Simulation summary

We ran LAK on r2SCAN geometries on an O atom (bonded to 3 In; 2.77 Å from the defect) at an O vacancy holding one H (charge +1; as H on metal; the missing O was bonded to 3 In and 1 Ga; nearest metals Ga at 1.9 Å, In at 2.5 Å, In at 2.5 Å, In at 2.6 Å and Ga at 3.3 Å) in amorphous InGaZnO4 of low density (5.53 g/cm³) (remark: such values missed their lab check; a learned potential made the glass) and found that its electric quadrupole coupling constant C_Q of the O-17 nucleus is 3.37 MHz.
When interstitial germanium diffusion in silicon (path: the lowest for long-range travel, charge 0) is calculated with DFT (r2SCAN) (remark: a rival form or path lies close; this method missed its lab check), the pressure derivative of the migration barrier, dE_m/dP is 2.0 Å³, the rate of change of the diffusion barrier with equibiaxial tensile strain in the (001) plane, lowest value over orientations is -60 meV/%, the maximum ∂E<sub>m</sub>/∂ε<sub>biax</sub> over orientations, (001) plane, tensile strain positive is 40 meV/%, the (∂E<sub>m</sub>/∂ε)_min over orientations, uniaxial stress along [110], tension positive is -64 meV/% and the maximum strain derivative of the migration barrier over orientations, uniaxial stress along [110] (tensile strain positive) is 28 meV/%.
We ran PBE0-D3(BJ) on the gas-phase reaction InMe3 + NH3 → InMe2(NH2) + CH4 (remark: not checked against measurements; the barrier from the reactants' complex may be much higher) and found that its enthalpy of activation, ΔH‡, at T = 298 K for a single step, with separated reactants as the zero of enthalpy is 59.0 kJ mol⁻¹ and its entropy of activation at 298 K and 1 bar (elementary step, from separated reactants) is -149 J/(mol K).
We ran r2SCAN+rVV10 on Ca-Hf co-doped wurtzite AlN with 8.33% Ca and 8.33% Hf on the cation sites ((0001) layer biaxially strained by -2%, one quasi-random Al<sub>40</sub>Ca<sub>4</sub>Hf<sub>4</sub>N<sub>48</sub> structure, one polar domain) and found that its clamped-ion piezoelectric constant e33 is -0.57 C/m², its internal-strain term of e33 is 1.83 C/m² and its clamped-ion component C33 of the elastic tensor is 454 GPa.
When the reaction H(g) → H(surface) on Al(111) slab, initially bare, with H surface coverage of 1.2 atoms per square nanometre (lateral cell area of 0.83 nm²) is calculated with r2SCAN+rVV10 (remark: this method missed its lab check), the mean energy of reaction for building up this coverage from zero is -2.15 eV.
We ran harmonic transition-state theory on RPBE//rev-vdW-DF2 on the reaction Al(CH3)2BrCl* → Al(CH3)2Br* + Cl* on Al-terminated Al3Ti(110) (remark: the path may rise further; only an estimate, as no saddle converged; further bonds break past the saddle) and found that its log10(k<sub>f</sub>/s⁻¹) at 200 °C is 5.2, its log10(k<sub>f</sub>/s⁻¹) at 300 °C is 6.5 and its log10(k<sub>f</sub>/s⁻¹) at 400 °C is 7.4.
We ran r2SCAN+rVV10//rev-vdW-DF2 on the surface reaction SiCl<sub>3</sub>* → SiCl<sub>2</sub>* + Cl* on the Si-terminated MnP-type RhSi(011) surface (axes b < a < c) (remark: not checked against measurements) and found that its ΔE of reaction with adsorbates at infinite separation is -0.69 eV.
When vacant O site near the boundary between non-crystalline Al<sub>2</sub>O<sub>3</sub> and non-crystalline InGaZnO<sub>4</sub> (at a depth of 5.1 Å in amorphous Al<sub>2</sub>O<sub>3</sub> from interface 1, 4-fold coordinated by Al) is calculated with HISS (remark: one site in one model; a nearby site is lower; a lower state of another sort isn't counted; a lower structure may be missing; the same calculation in HSE06 missed its lab check), the effective correlation energy U_eff at charge state +1 is -0.14 eV.